Calculated properties

With rev-vdW-DF2 on r2SCAN+rVV10 geometries, we obtain for one Kr atom in amorphous phase of Sc2O3 (remark: not checked against measurements; a learned potential made the glass) a median over 5 cells of the minimum solution energy (relative to the free gas, negative if bound) of 2.74 eV.
Calculations on Mn_Si at the coincidence interface of B20 CoSi(001) with O-terminated α-quartz SiO2(0001) (substituting on the most compressed Si site, one solute atom per 1.54 nm², matched at 8:7 surface cells, rotated by 0°, SiO2 strained by 2.9% and 1.8%) with DFT-r2SCAN (remark: not checked against measurements; an idealized interface, with no sites tried inside the SiO2; the partner has distorted; r2SCAN probably overstates its magnetism; the host has moments that may be an artifact; the interface was relaxed in a higher electronic state) yield a solute binding energy relative to a substitutional site in bulk CoSi, negative if bound of 0.05 eV.
Calculations on (001)-oriented polar orthorhombic Hf0.5Zr0.5O2 (space group Pca2_1) between short-circuited (110)-oriented tungsten electrodes (8 cation planes thick, ordered alloy, bcc W strained to fit the film, abrupt single-domain model, polarization counted from cubic fluorite, with Zr in place of all the outermost cations at its top interface, at the bottom electrode) with TASK on r2SCAN+rVV10 geometries (remark: the same calculation in r2SCAN+rVV10 missed its lab check; includes any change in the interface's bonding) yield a change in electron Schottky barrier height on polarization reversal (P away from minus toward the electrode) of -0.51 eV.
Calculations on an O atom (of a hydroxyl; neighbours In at 2.12 Å (which has 6 O), In at 2.17 Å (6 O), In at 2.34 Å (6 O); H at 0.998 Å; 1.0 Å from the defect) at interstitial H (charge +1; as a hydroxyl; nearest metals In at 2.4 Å, In at 2.4 Å, In at 2.7 Å, Ga at 2.7 Å and Ga at 2.9 Å) in amorphous In-Ga oxide (In:Ga = 2:1) with HSE06 on r2SCAN geometries (remark: such values missed their lab check; a learned potential made the glass) yield a ¹⁷O quadrupolar coupling constant C_Q of -4.06 MHz and an electric-field-gradient (EFG) asymmetry η of 0.56.
With r2SCAN+rVV10, we obtain for the reaction O-H* + SiH2Cl2 → O-SiH2Cl* + HCl (first ligand exchange) on hydroxylated anatase TiO2(001) (4.7 terminal OH nm⁻²) (1.28 nm² supercell) (remark: not checked against measurements; a more strongly bound state lies off this path) an E_ads of the unreacted molecule (negative = bound) of -0.44 eV.
Calculations on the etch step (*Si)SiF3 + Br2(g) → *SiBr + SiBrF3(g) (Br2 breaking the last Si-Si back bond; once the site has reacted with 2 F2) on Si(100)-(2×1), with one F on each dimer atom (1.18 nm² cell) with HSE06-D3(BJ)//r2SCAN+rVV10 (remark: not checked against measurements; may include the relief of strain in an etched pit) yield a ΔE_rxn with reactants and products at infinite separation of -2.28 eV.
Calculations on Mg on Hf's site next to S on O's site in monoclinic HfO2 (space group P21/c) (charge -2, on the O site with 3 Hf at 2.04 to 2.14 Å, atom: Mg with 5 O at 1.96 to 2.40 Å and 1 S at 2.32 Å, part of the defect) with DFT-r2SCAN yield a ground-state Bader charge of Mg of 1.67 e.
With a mean-field microkinetic model on r2SCAN+rVV10//rev-vdW-DF2 (worse than guessing on published processes), we obtain for thermal ALD of RuAl on Al/Ru-terminated RuAl(110) from Ru(CO)5, then Al(CH3CH(CH2)CH3)3 (doses: 10 Pa for 2 s then 100 Pa for 10 s, with 5 s purges) (remark: this model missed its lab check; growth from the precursor alone may be false; the model has no sink for the precursor's carbon, so any that stays limits growth; the slab's lower magnetic state isn't used; no growth of RuAl, with solid C favoured; that may be false, as this functional puts deposition too far uphill) a net growth per cycle (GPC) of Al at 100 °C of 0.00 atoms/nm² and a net growth per cycle (GPC) of Ru at 100 °C of 0.00 atoms/nm².
Calculations on a Ga atom (bonded to 5 O; 3.97 Å from the defect) at an O vacancy holding two H (charge 0; as two H on metals; the missing O was bonded to 2 Ga and 1 Zn; nearest metals Ga at 1.7 Å, Ga at 1.9 Å, Zn at 2.0 Å, Zn at 3.0 Å and Ga at 3.1 Å) in amorphous Ga-Zn-O with Ga:Zn = 2:1 with LAK on r2SCAN geometries (remark: such values missed their lab check; a learned potential made the glass) yield a C_Q(⁷¹Ga) of 15.2 MHz.
Calculations on an O atom (in C5H14NOSn; bonded to H and Sn; donating an H bond to O) of the adsorbed product of the step O-Sn(iPr)(NMe2)2* + H2O → O-Sn(iPr)(NMe2)(OH)* + HNMe2 (earlier: Sn(iPr)(NMe2)3 binds at O-H and loses NMe2 as HNMe2) on amorphous InGaZnO4 surface at a coverage of 6.9 OH per nm² (surface coverage 0.86 nm⁻²) with r2SCAN on r2SCAN+rVV10 geometries (remark: one small patch, and a learned potential made the glass; the surface is metastable, as it has a lower form; the product may have lower forms) yield a ground-state Bader charge of O of -1.26 e, a QTAIM charge of O in the presence of the core hole, including the hole's charge of -0.88 e and an adsorbate's uptake of Bader electrons in response to core ionisation (overstates the charge transfer) of 0.19.
Calculations on HfO2:(Sc,P) in the polar Pca2₁ phase, on 3.12% and 3.12% of cation sites respectively (at zero stress, single quasirandom Hf30ScPO64 supercell without domain walls, tensor axes: 1 long axis, 3 along P (P = 0 in fluorite)) with r2SCAN+rVV10 yield a frozen-ion piezoelectric stress coefficient e33 of 0.57 C/m2, an ion-relaxation contribution to e33 of -1.82 C/m2 and a clamped-ion elastic stiffness constant c33 of 449 GPa.
With DD-PBE0 on HSE06 geometries, we obtain for Ti on Mg's site in MgO (space group Fm-3m) (charge 0, spin 1, about C2h symmetry, nucleus: O with 5 Mg at 2.07 to 2.12 Å and 1 Ti at 2.14 Å, 2.14 Å from the atom with the most spin, mean of 4 alike) a ¹⁷O isotropic hyperfine coupling constant of 1.06 MHz, a ¹⁷O dipolar hyperfine coupling T (A∥ = a_iso + 2T) of -1.78 MHz, an oxygen-17 quadrupole coupling constant (QCC) of 0.46 MHz and a Voronoi spin population of the atom of 0.034 electrons.